Task: estimate the DFT (PBEsol) result for Ru2V2CN3 in Cmmm (on the lattice of Ti2V2CN3).
Answer: density of states within about 0.2 eV of the Fermi level 0.822 states/eV per atom

Task: estimate the DFT (PBEsol) result for InZrCu4 in F-43m.
Answer: density of states within about 0.2 eV of the Fermi level 0.641 states/eV per atom

Task: estimate the DFT (PBEsol) result for PdCoO2 delafossite (-2% uniaxial strain along [0001]).
Answer: density of states within about 0.2 eV of the Fermi level 0.152 states/eV per atom, mean Fermi velocity 5.598 10⁵ m/s, energy relative to the unstrained cell 6.291 meV/atom and uniaxial stress, positive in tension -9.772 GPa

Task: estimate the N12 result for PdNiCuIn in Pmmm.
Answer: density of states within about 0.2 eV of the Fermi level 0.304 states/eV per atom and mean Fermi velocity 5.118 10⁵ m/s